First-principles data

- SnCSi6 (P-42m), +1.5% uniaxial strain along [001]: DFT-LDA calculated bandgap energy 0.00 eV
- ZrHf4C2N3 (Imm2), -1% biaxial strain in the (001) plane: GGA-PBE calculated bandgap energy 0.00 eV